Q: What does hybrid DFT (HSE06) give for a substitutional zinc impurity at the gallium site (Zn(Ga)) in Sr₃Ga₂As₄ (C2/m, no. 12) (substituted fraction x = 1/6)?
A: The substitution energy is 0.51 eV.

Q: What does DFT-PBEsol give for a substitutional palladium impurity at the copper site (Pd(Cu)) (next to 3 Cu and 3 Si) in ordered CaCu₂Si₀.₅Ge₀.₅ (P3̄m1, no. 164) (substituted fraction x = 1/16)?
A: The substitution energy is -0.89 eV.

Q: What does optB88-vdW give for a substitutional vanadium impurity at the niobium site in NbS (niobium monosulfide) (P3m1, no. 156) (substituted fraction x = 1/18) (remark: doubtful: it includes the strain energy of another functional's geometry)?
A: The substitution energy is 0.19 eV.

Task: estimate the PET-MAD-S 1.6 (machine-learned potential) result for a substitutional tin impurity at the antimony site (Sn(Sb)) (next to 6 Te) in ordered Sb₂S₁.₅Se₀.₅Te (Cm, no. 8) (substituted fraction x = 1/12) (remark: doubtful: it includes the strain energy of another functional's geometry).
Answer: substitution energy -0.26 eV